Computed values

| Compound | Symmetry | Theory | Shear modulus [GPa] | Young's modulus [GPa] |
|---|---|---|---|---|
| Li2HgGaGeSb | P3m1, No. 156 | r²SCAN+D4 | 21 | 55 |
| Cd2TeSe | Pna21, No. 33 | r²SCAN+rVV10 | 14 | 37 |
| MgTa2O4 | Pnnm, No. 58 | r²SCAN | 131 | 320 |
| Co4Ni2Cu11 | R-3m, No. 166 | r²SCAN | 67 | 179 |